CuLa2SbS5 (Ima2, No. 46) was studied in r2SCAN, where its min. optical phonon freq. at Γ (imag. as negative) equals 22.48 cm^-1.